Calculated properties

Formula & Space group & Functional & States at the Fermi level [per eV per atom] \\
\hline
rhombohedral Tl$_{3}$(SeO$_{4}$)$_{2}$ & R-3m, #166 & r²SCAN+rVV10 & 0.19 \\
tetragonal BaNiBiAs & P4/nmm, #129 & r²SCAN+rVV10 & 0.81 \\
tetragonal YNi$_{2}$Al$_{2}$ & P4/nmm, #129 & DFT-r2SCAN & 0.74 \\
monoclinic La$_{6}$CO$_{2}$N$_{3}$ & C2/m, #12 & DFT-r2SCAN & 0.18 \\
orthorhombic KAgPb$_{2}$ & Cmcm, #63 & DFT-r2SCAN & 0.24 \\
Sc2TiCo2 & Immm & DFT-r2SCAN & 0.61 \\
tetragonal Y$_{2}$ScZn$_{3}$ & P4/mmm, #123 & DFT-r2SCAN & 0.89 \\
orthorhombic Ce$_{2}$Ru$_{2}$Sn & Cmmm, #65 & DFT-r2SCAN & 0.70 \\